Calculated properties

Ti5Sn3(10-12) (No. 193) by r2SCAN+rVV10 -> surface energy σ 1.71 J/m2
alpha-AgGaO2 by HSE06 with spin-orbit coupling where it matters, over all directions -> electron band mass 0.37 m_e
MgCN2 (R-3m), temperature: 900, bands: hse06, carriers: holes, doping: 19 by strained cells' levels (r2SCAN, without spin-orbit coupling) -> deformation potential constant for holes 2.2 eV
Mn7(PO4)6 (No. 2), temperature: 300 by Boltzmann equation in PET-OMat, on a structure that the potential relaxed and DFT didn't (remark: without scattering by spins) -> BTE-calculated LTC along the b axis at 300 K using a machine-learning force field (MLFF) 0.98 W/mK, κ_L along c at 300 K (MLIP-BTE) 0.89 W/mK